[DD-r²SCAN] wurtzite GaN, germanium atom occupying a gallium lattice site adjacent to a nitrogen-site vacancy, in its lowest form at each charge (remark: the pair may not be bound; not checked against measurements): ΔV_rel (q = +2, EF = EV) = 1.3 Å³, relaxation volume at charge +2, Fermi level at the bottom of the conduction band = 13.3 Å³, dE_f/dε_∥ ((001) biaxial strain, tension positive, charge state +2, EF = E_VBM) = -70 meV/%, dE_f/dε for uniaxial stress ∥ [100] (ε > 0 in tension, q = +2, EF = E_VBM, min. over orientations) = -32 meV/%, max. dE_f/dε over orientations (uniaxial stress ∥ [100], tensile ε > 0, q = +2, EF = E_VBM) = -19 meV/%
[ωB97M-V//ωB97X-D3(BJ)] gas-phase dissociation SnPhCl3⁺ → SnCl3⁺ + Ph (remark: not checked against measurements): ΔE of dissociation at 0 K = 2.51 eV
[ωB97M-V//ωB97X-D3(BJ)] gaseous Ti(MeCp)Br3, name: tribromo(methylcyclopentadienyl)titanium: contribution of carbon 2p atomic orbitals to the molecular orbital that loses an electron on vertical ionization = 48 %, contribution of bromine 4p atomic orbitals to the molecular orbital that loses an electron on vertical ionization = 41 %, contribution of titanium 3d atomic orbitals to the molecular orbital that loses an electron on vertical ionization = 6 %, √⟨r²⟩ of the orbital emptied upon vertical ionization = 2.5 angstrom
[r²SCAN+rVV10] sphalerite-structure AlN:(Ca,Ta) with 16.7 at.% Ca and 8.33 at.% Ta relative to all cations, stress-free, one quasi-random Al36Ca8Ta4N48 cell (remark: not checked against measurements): a-axis lattice constant = 4.538 angstrom
[binary-encounter-Bethe (BEB) theory on Hartree-Fock orbitals with an ωB97M-V threshold] gaseous WCp2H, name: bis(cyclopentadienyl)hydridotungsten (remark: not checked against measurements; Hartree-Fock's electronic state may differ from DFT's): peak electron-impact TICS = 28.1 Å², energy of the electron-impact ionisation cross-section maximum = 70 eV
[HSE06 (relaxed in HSE06)] O vacancy holding two H in amorphous In-Zn oxide (In:Zn = 1:3) (remark: a learned potential made the glass; not checked against measurements; the RPA puts such levels lower in energy): standard deviation among sites of the thermodynamic charge transition level (+2/0) = 0.18 eV, spread (1σ) of the +2/0 defect transition level over sites, once any downhill hop has occurred in each charge state = 0.10 eV
[r²SCAN on HSE06 geometries] 4H-SiC in P63mc, interstitial Co, 4H polytype, charge 0, spin 1/2, about Cs symmetry, nucleus: C with 4 Si at 1.82 to 1.99 Å and 1 Co at 1.98 Å, 1.98 Å from the atom with the most spin, mean of 2 alike (remark: this charge is never the stable one): Voronoi spin population of the atom = 0.072 electrons
[r2SCAN meta-GGA] α-quartz O2Si, sulfur atom occupying an oxygen lattice site adjacent to a silicon-site vacancy, charge +2: atoms-in-molecules (AIM) charge of one oxygen atom 2.1 Å from the defect's center = -1.42 e, atoms-in-molecules (AIM) charge of one oxygen atom 2.3 Å from the defect's center = -1.39 e, atoms-in-molecules (AIM) charge of one oxygen atom 2.6 Å from the defect's center = -1.60 e, atoms-in-molecules (AIM) charge of one silicon atom 2.8 Å from the defect's center = 3.21 e, mean QTAIM charge q(O) of 2 atoms 2.9 Å from the centre of the defect = -1.60 e, atoms-in-molecules (AIM) charge of one oxygen atom 3.0 Å from the defect's center = -1.41 e
[a collision-limit estimate on PBE0-D3(BJ)] the gas-phase reaction MoF4 → MoF3 + F (remark: not checked against measurements): log10(k∞,max/s⁻¹) at 200 °C = -30.7, log10(k∞,max/s⁻¹) at 300 °C = -22.4, log10(k∞,max/s⁻¹) at 400 °C = -16.5
[r²SCAN ΔSCF on r²SCAN+rVV10 geometries] β-Si3N4(0001) slab terminated by 6.0 NH2 and 6.0 NH per square nanometer of surface, surface N atom (bonded to 3 H and Si; donating an H bond to N, donating an H bond to Se; level with the adsorbate-free surface's top heavy atom) beside reacted H2Se (split into HSe (with no bond to the surface) and H (on N)), coverage 0.67 per nm² (remark: its lab check passed, but had no case like this; other products may be lower): N 1s core-electron binding energy (CEBE) from the adsorbate-free substrate's vacuum level on a scale anchored to one measured line = 403.74 eV, N 1s relative binding energy (substrate line set to zero) = 3.32 eV, initial-state contribution to the N 1s core-level shift relative to the substrate peak = 2.52 eV, relaxation contribution to the N 1s chemical shift with respect to the substrate peak = 0.80 eV
[DFT-LDA] anatase-type TiO2, (112) film at +0.5% biaxial strain, space group C2/c, the ideal anatase cell's axes a ≤ b (remark: the same calculation in r2SCAN+rVV10 missed its lab check; r2SCAN+rVV10 missed a lab check of how strain shifts anatase's soft mode): frequency of the a-polarised soft phonon = 238 cm-1, soft-mode frequency along the b axis = 238 cm-1, ω_soft (E ∥ c) = 344 cm-1, fractional soft-mode contribution to ε_ion along a = 0.40, proportion of the ionic dielectric response along b arising from the soft phonon = 0.40, soft-mode share of the c-axis lattice permittivity = 1
[LDA on r²SCAN+rVV10 geometries] 180° domain wall parallel to (10-10) in AlN (wurtzite, P6_3mc), the zigzag inversion boundary IDB*, at +1% biaxial strain across the polar axis (remark: not checked against measurements): EDW = 252.1 mJ/m², areal energy barrier for rigid domain-wall motion by one step = 461.8 mJ/m²
[r²SCAN+rVV10//rev-vdW-DF2] MeC(NMe)2* + H2O* → MeC(NMe)(NHMe)* + OH* on Rh(111), HMe-amd: N,N'-dimethylacetamidine, Me-amd: N,N'-dimethylacetamidinate (remark: the same calculation in rev-vdW-DF2 missed its lab check; the slab's lower magnetic state isn't used): activation barrier with respect to the separately adsorbed reactants = 0.19 eV
[HSE06 on r²SCAN geometries] amorphous oxide with a metal composition of In:Ga:Zn = 3:2:1, O atom (bonded to 1 In, 2 Ga and 1 Zn; 1.85 Å from the defect) at interstitial H (charge -1; as a hydroxyl; nearest metals Zn at 2.3 Å, Ga at 2.5 Å, In at 2.7 Å, In at 2.7 Å and In at 2.7 Å) (remark: such values missed their lab check; a learned potential made the glass; it may ionize in a larger cell; metals trap two of the electrons, and in HSE06 such forms are almost never as stable as charge +1; includes a lasting rearrangement of the glass; the sign means little, as η is near 1): ¹⁷O quadrupolar coupling constant C_Q = -2.63 MHz
[r2SCAN meta-GGA] amorphous In-Ga-O with In:Ga = 1:2, O atom (bonded to 1 In and 2 Ga; 3.55 Å from the defect) at an O vacancy holding two H (charge +2; as one H on metal and a hydroxyl; the missing O was bonded to 4 Ga; nearest metals Ga at 1.8 Å, Ga at 2.0 Å, Ga at 2.2 Å, Ga at 2.2 Å and Ga at 3.3 Å) (remark: such values missed their lab check; a learned potential made the glass): ¹⁷O quadrupolar coupling constant C_Q = 4.99 MHz, EFG asymmetry parameter η = 0.68
[r²SCAN+rVV10] bare amorphous Al2O3, (dimethylamino)trimethylsilane adsorbed, 1.11 nm² cell (remark: one patch of a glass that a learned potential made): energy change on adsorption of the intact molecule (negative if bound) = -1.95 eV
[ωB97X-D3(BJ)] gaseous P(SH)3⁺, doublet, cation of: tris(sulfanyl)phosphine: P partial atomic charge (Hirshfeld) = 0.28 e, net charge on each mercapto group from Hirshfeld population analysis = 0.24 e, Hirshfeld atomic spin population of phosphorus = 0.45, Hirshfeld spin population on each sulfanyl ligand = 0.19
[rev-vdW-DF2] CH3CH2CH3* → CH3CH2CH2* + H* on Si-terminated HfSi(210) (b < c < a) (remark: this method missed its lab check): Ea from the adsorbed reactant = 1.06 eV, Ea,app (from the gas-phase reactant) = 0.57 eV
[r²SCAN+rVV10] orthorhombic (oIII, Pca2_1) HfO2 with 3.12% of its oxygen sites left vacant without charge compensation, (111) film at -2% biaxial strain, Hf32O62 cell, uniform polarization reversal with the polar and spacer layers swapping roles: volume per cation site (TS) = 32.77 Å³, computed electronic band gap (at the transition state) = 1.74 eV
[optB88-vdW//r²SCAN+rVV10] Cu(111) (clean surface), reaction HfCp(NMe2)3 → Hf(C5H5)(NMe2)2* + NMe2* (HfCp(NMe2)3 = (cyclopentadienyl)tris(dimethylamido)hafnium) at a full inhibitor layer of acetylacetone (enol) (bound by Hacac → C5H7O2* + ½ H2; 2.7 per nm²), less one molecule per cell,, 1.48 nm² cell (remark: not checked against measurements; an unconfirmed saddle; the inhibitors move aside, over an unknown barrier): TS energy relative to separated reactants = 0.15 eV, reaction barrier from the adsorbed state = 1.46 eV, ETS(inhibited) − ETS(uninhibited), each at its best site = 0.55 eV
[LDA on r²SCAN+rVV10 geometries] substitutional P on the N site at the 180° domain wall lying in the (11-20) plane of wurtzite AlN, the armchair inversion boundary, charge 0, one defect per 107 Å² of wall, wall moving held flat (remark: not checked against measurements): activation energy of the single wall step that crosses the defect, taken in the easier direction = 1.727 eV, barrier to the wall stepping through the defect in the less favorable direction = 1.727 eV, overall activation energy for the domain wall to cross the defect, easier direction = 2.115 eV, largest overall uphill energy for the domain wall to get past the defect, harder of the two directions = 2.115 eV, DW migration barrier, defect-free, same wall area = 1.946 eV
[DD-r²SCAN] m-HfO2, interstitial rhodium atom, net spin 1 μB at charge 0 and 0 μB at charge -1 (remark: one charge is never the lowest (negative U); a lower electronic state was found; one vibration describes it poorly; such values missed their lab check): Huang–Rhys factor in charge state 0, starting from the geometry of charge state -1 = 66, effective phonon energy ħΩ in charge state 0, along the 0/-1 configuration coordinate = 16 meV, Huang–Rhys factor in charge state -1, starting from the geometry of charge state 0 = 92, effective phonon energy ħΩ in charge state -1, along the 0/-1 configuration coordinate = 19 meV
[HSE06 on r²SCAN geometries] Sn-doped InGaZnO4 (R3m, 25% of Ga sites substituted, 3.1×10²¹ cm⁻³), crystal with Ga and Zn in separate layers, periodic array of neutral dopants, at the undoped r2SCAN lattice, no spin-orbit coupling (remark: not checked against measurements): folding-corrected band slope dE/dk at the Fermi surface relative to the undoped band's = 1, fraction of spectral weight remaining in the unfolded band at the Fermi surface (FS) = 82 %, Sn-derived fraction of the band at the Fermi level EF = 16 %, Fermi-surface band character from the original atom on the dopant site, before substitution = 4.3 %
[RPBE//rev-vdW-DF2] reaction 3 Ir(acac)3(g) + 10 SiH3Cl(g) → Ir3Si5(s) + 9/2 CH3CHCH2(g) + 5 SiCl2(g) + 9 CH2CO(g) + 9/2 C2H4(g) + 9/2 CO2(g) + 15 H2(g), acac: acetylacetonate (remark: this method missed its lab check, putting depositions too far uphill): reaction energy (electronic) = 10.16 eV, free energy of reaction, ΔGr, at 200 °C and a partial pressure of 1 bar for each gas = -13.52 eV, free energy of reaction, ΔGr, at 300 °C and a partial pressure of 1 bar for each gas = -17.92 eV, free energy of reaction, ΔGr, at 400 °C and a partial pressure of 1 bar for each gas = -22.30 eV